At the r2SCAN level, a (210) slab of NaSbF$_6$ (sodium hexafluoroantimonate(V)) (Fm$\bar{3}$m) (remark: perhaps lowered by a distortion) shows a surface energy of 0.2 J m-2.
At the GW (G0W0@r2SCAN) level, Tl$_6$SeS$_2$ (P31m) (start: r²SCAN) shows a calculated bandgap of 1.5 eV.
According to r2SCAN, β-CoGa has a ρ$_{calc}$ of 9.17 g/cm³, an E$_{compound}$ − E$_{competing}$ phases of -10 meV atom⁻¹, a cohesive energy E$_c$ of 3.97 eV atom⁻¹ and a N(E$_F$) of 0.31 per eV per atom.
At the r2SCAN level, MnRu$_3$Si$_4$ (Im$\bar{3}$m) shows a calculated bandgap of 0.0 eV.
At the PBEsol level, Co$_6$PdPt (Fm$\bar{3}$m) shows a ρ$_{calc}$ of 11.63 g/cm³, an E$_{compound}$ − E$_{competing}$ phases of 57 meV atom⁻¹ and a N(E$_F$) of 1.29 per eV per atom.
According to r2SCAN with spin-orbit coupling in second variation, FeNi4 (I4/m) has an orbital magnetic moment of the most magnetic atom (r2SCAN) of 0.047 Bohr magnetons.
At the r2SCAN+rVV10 level, FePb2Sb (C2/m) shows an average volume per atom of 27 Å³ per atom.
At the r2SCAN+rVV10 level, GaSn$_3$As$_5$ (C222) shows a ΔH$_f$ of -0.1 eV atom⁻¹.